Simulation summary

Formula  System  Functional  Remark  Result
FeSi-type ruthenium monosilicide  titanium at an interstitial site  HSE06  this charge state isn't settled  nearest-neighbour distance d_NN of Ti (neighbour: Si), charge +4 2.32 Å
beta-molybdenum disilicide  titanium at an interstitial site  HSE06  -  nearest-neighbour distance d_NN of Ti (neighbour: Si), charge +2 2.20 Å; nearest-neighbour distance d_NN of Ti (neighbour: Si), charge 0 2.22 Å